r2SCAN+rVV10 predicts that the reaction [C4H10O3P]* + Ru(tmm)(CO)3 → [C4H10O3P]Ru(tmm)(CO)2* + CO (Ru(tmm)(CO)3 = tricarbonyl(trimethylenemethane)ruthenium) at a full inhibitor layer of butylphosphonic acid (bound by BuPO3H2 + OH* → PC4H10O3* + H2O; 3.4 per nm²) on non-crystalline SiO₂ with 4.1 surface OH groups per square nanometer (1.45 nm² supercell) (remark: not checked against measurements; an unconfirmed saddle; one patch of a glass that a learned potential made; the slab has a lower form) has a transition-state energy (relative to the separated reactants) of 1.12 eV and an activation barrier (from the adsorbed state) of 1.89 eV.